DFT results

| Compound | Case | Method | Remark | Result |
|---|---|---|---|---|
| an isolated pair of neutral Ne and Rb atoms | lowest electronic state found, the interaction energy over the bare nuclei's repulsion | scalar-relativistic r2SCAN | not checked against measurements | screening function (0.2 Å apart) 0.268; screening function (0.25 Å apart) 0.212; screening function (0.3 Å apart) 0.167; screening function (0.35 Å apart) 0.133; screening function (0.4 Å apart) 0.107; screening function (0.45 Å apart) 0.0879 |
| C + As system (two neutral atoms in free space) | lowest electronic state found, the interaction energy over the bare nuclei's repulsion | scalar-relativistic r2SCAN | not checked against measurements | screening function (0.9 Å apart) 0.0166; screening function (1 Å apart) 0.0107; screening function (1.1 Å apart) 0.00614; screening function (1.2 Å apart) 0.00283; screening function (1.3 Å apart) 0.000516; screening function (1.4 Å apart) -0.00102 |
| an isolated pair of neutral Li and Cs atoms | lowest electronic state found, the interaction energy over the bare nuclei's repulsion | scalar-relativistic r2SCAN | not checked against measurements | screening function (1.4 Å apart) 0.00797; screening function (1.5 Å apart) 0.00622; screening function (1.6 Å apart) 0.00486; screening function (1.8 Å apart) 0.00303; screening function (2 Å apart) 0.00200; screening function (2.2 Å apart) 0.00140 |
| an isolated pair of neutral O and Rh atoms | lowest electronic state found, the interaction energy over the bare nuclei's repulsion | scalar-relativistic r2SCAN | not checked against measurements | screening function (0.45 Å apart) 0.0849; screening function (0.5 Å apart) 0.0697; screening function (0.6 Å apart) 0.0452; screening function (0.7 Å apart) 0.0285; screening function (0.8 Å apart) 0.0180; screening function (0.9 Å apart) 0.0114 |
| Hg + Bi system (two neutral atoms in free space) | lowest electronic state found, the interaction energy over the bare nuclei's repulsion | scalar-relativistic r2SCAN | not checked against measurements | screening function (0.45 Å apart) 0.0401; screening function (0.5 Å apart) 0.0312; screening function (0.6 Å apart) 0.0201; screening function (0.7 Å apart) 0.0135; screening function (0.8 Å apart) 0.00919; screening function (0.9 Å apart) 0.00638 |
| Cu + As system (two neutral atoms in free space) | lowest electronic state found, the interaction energy over the bare nuclei's repulsion | scalar-relativistic r2SCAN | not checked against measurements | screening function (0.25 Å apart) 0.178; screening function (0.3 Å apart) 0.140; screening function (0.35 Å apart) 0.109; screening function (0.4 Å apart) 0.0846; screening function (0.45 Å apart) 0.0672; screening function (0.5 Å apart) 0.0545 |
| As + Pb system (two neutral atoms in free space) | lowest electronic state found, the interaction energy over the bare nuclei's repulsion | scalar-relativistic r2SCAN | not checked against measurements | screening function (0.8 Å apart) 0.0124; screening function (0.9 Å apart) 0.00856; screening function (1 Å apart) 0.00589 |
| an isolated pair of neutral Rh and Ag atoms | lowest electronic state found, the interaction energy over the bare nuclei's repulsion | scalar-relativistic r2SCAN | not checked against measurements | screening function (0.35 Å apart) 0.0961; screening function (0.4 Å apart) 0.0753; screening function (0.45 Å apart) 0.0605; screening function (0.5 Å apart) 0.0497; screening function (0.6 Å apart) 0.0340; screening function (0.7 Å apart) 0.0228 |